compound & space group & system & expt. & functional & remark & total magnetic moment per atom [μB/atom] \\
\hline
NiCoO$_2$ & R-3m & same cell size and shape as PtCoO$_2$ & - & PBE & - & 0.00 \\
O3-NaCrO$_2$ & - & ε_[1-100] = -2%, uniaxial & - & LDA & not the ground state & 0.75 \\
KPtFeF5 & Imma & - & - & PBE+U & - & 0.00 \\
YBiCr2O6 & R3 & - & - & PBE & - & 0.60 \\
LaFeO3 & Pm-3m & - & LaFeO3 (orthorhombic perovskite, Pnma): saturation moment per atom 0.0088 μB (single crystal, in a saturating field, weak ferromagnetic moment of canted antiferromagnet) & PBEsol & - & 0.55 \\
Mn$_2$PI & P3m1 & - & - & rVV10 & - & 0.01 \\
Pd$_2$MnNiO$_4$ & P2/m & same cell size and shape as Pd$_2$CoNiO$_4$ & - & PBEsol & - & 0.53 \\
TaCo & Pm-3m & - & - & PBEsol & not the ground state; doubtful & 0.66 \\
NdIr$_3$B$_2$ & P6/mmm & - & - & r²SCAN & - & 0.56 \\
W$_2$CoAg & Pmmm & - & - & LAK & - & 0.41 \\
Co3Ni4Cu & P2/m & - & - & optB88-vdW & - & 0.89 \\
Fe6ZnSn & P2/m & - & - & WC & - & 1.83 \\
CoRuCu$_4$ & P4/mmm & - & - & r²SCAN & - & 0.73 \\
NiPSe$_3$ & R-3 & - & - & rev-vdW-DF2 & not the ground state & 0.15 \\
MoSeO$_4$ & P2/m & under 7.5 GPa & - & MS2 & - & 0.00 \\
Pb2ZrRuO6 & R3m & at 8 GPa & - & HSE06 & - & 0.20 \\
Sr$_2$ZrMnO$_6$ & Fm-3m & - & - & PBE+U & - & 0.00 \\
NaMnBi & P4/nmm & (110) biaxial strain, ε$_∥$ = +1.5%, ε$_⊥$ = 0 & - & TASK & - & 0.00 \\
SrMgVO$_4$ & I4mm & under 10 GPa & - & optB88-vdW & - & 0.12 \\
Ca2RhO4 & Cmce & - & - & r²SCAN & - & 0.14 \\
ErPt$_5$ & P6/mmm & ε_[11-20] = -0.8%, uniaxial & - & PBEsol & - & 0.43 \\
K$_2$Ni$_{12}$As$_7$ & P-6 & - & - & PBE & - & 0.00 \\
EuGa$_2$ & P6/mmm & - & - & PBEsol & - & 2.35 \\
CoAg & P-6m2 & - & - & r²SCAN & - & 0.94 \\
Sr2HfRuO6 & P4/mmm & - & - & HSEsol & doubtful & 0.21 \\
Mn$_2$S$_2$Se & - & two-dimensional crystal & - & PBE & doubtful & 1.60 \\
Cs$_3$CoBr$_5$ & I4/mcm & -2% (001) biaxial strain & - & LDA & - & 0.33 \\
Fe$_3$Pd & Pm-3m & - & - & MS2 & not the ground state; doubtful: the cells may be in different spin or electronic states, so their differences needn't come from the stated change & 2.09 \\
Mn$_3$ZnO$_4$ & R-3m & - & - & SCAN & - & 1.88 \\
PtReSe$_4$ & P3m1 & - & - & rev-vdW-DF2 & - & 0.15 \\
ZnMnO$_2$ & P4mm & - & - & PBEsol & - & 0.94 \\
Co$_2$Ni$_3$Cu$_2$ & R3m & - & - & AM05 & - & 0.72 \\